r²SCAN run on OsRuLaB2 (F222, #22) finished: computed bandgap energy = 0.00 eV